DFT results

The etch step (*O)2SiF2 + HBr(g) → (*O)SiBrF2 + *OH (HBr breaking the Si-O back bond; once the site has reacted with 1 HF) on (101)-oriented α-cristobalite SiO2 with 4.9 single surface silanol groups per square nanometer (1.63 nm² surface cell) was studied in r2SCAN+rVV10 (remark: charges from the smooth valence density), where its combined Bader charge at the saddle point of the atoms originally in the gas phase equals -0.01 e and its Σq_Bader (gas-derived atoms, products adsorbed) equals -0.01 e.

Within r2SCAN+rVV10, the etch step (*N)2(*NH)SiF + H2S(g) → (*N)2SiF(SH)···*NH2 (H2S adding across the Si-N back bond (to *NH)) on β-Si3N4(0001) surface with 6.0 NH2 groups and 6.0 NH groups per nm² (1.50 nm² surface cell) (remark: charges from the smooth valence density) is found to have a Σq_Bader (gas-derived atoms, products adsorbed) of -0.17 e.